Calculated properties

Cd$_5$MgSTe$_5$ (P3m1), neutral S-on-Te antisite defect (site 3 of 5), 36-atom cell, from the pure elements / SevenNet-0 (machine-learned potential) / formation energy E$_f$: -0.3 eV
(11$\bar{2}$0)-oriented SnLiCsCl$_6$ surface (P312), 13.0 Å film / HSE06 / calculated bandgap energy: 3.0 eV
TlRuTeO$_6$ (P312) / r2SCAN / DOS within ~0.4 eV of E$_F$: 0.287 states/eV per atom / spin polarization near the Fermi level: -40.49 % / maximum local spin moment: 1.257 μB
MoNb$_6$TaC$_4$ (P3m1), neutral Nb-on-Mo antisite defect, 48-atom cell, from the pure elements / r2SCAN / formation energy E$_f$: -0.6 eV